DFT results

When SrZrO3 in Cmcm is calculated with HSE06 hybrid DFT, the computed minimum direct energy gap is 5.12 eV, the ρ_calc is 5.45 g cm⁻³ and the formation energy with respect to competing phases is 7 meV/atom. Experimentally, SrZrO3 (Pnma) has a density of 5.48 g/cm³.

We ran HSE06 hybrid DFT on HgCdS2 in Pna21 and found that its computed minimum direct energy gap is 1.29 eV, its ρ_calc is 6.08 g cm⁻³ and its formation energy with respect to competing phases is 2 meV/atom.

When SiTeS in C2/m is calculated with HSE06 hybrid DFT, the computed minimum direct energy gap is 2.55 eV and the computed electronic band gap E_g with SOC included is 2.17 eV.

When NaBiTe2 in R-3m is calculated with HSE06 hybrid DFT, the computed minimum direct energy gap is 1.85 eV.

We ran HSE06 hybrid DFT on perovskite PrScO3 (remark: 4f levels left out) and found that its computed minimum direct energy gap is 6.11 eV and its computed electronic band gap E_g with SOC included is 6.08 eV. When it is measured, the band gap is 4.74 eV.

When YSc3O6 in P21/m is calculated with HSE06 hybrid DFT, the computed minimum direct energy gap is 4.27 eV.

When YAlGeO5 in Pbam is calculated with HSE06 hybrid DFT, the computed minimum direct energy gap is 6.04 eV, the computed electronic band gap E_g with SOC included is 6.03 eV, the ρ_calc is 5.29 g cm⁻³ and the formation energy with respect to competing phases is -13 meV/atom.

When Ba4Ta2O9 in P-3c1 is calculated with HSE06 hybrid DFT, the computed minimum direct energy gap is 5.33 eV.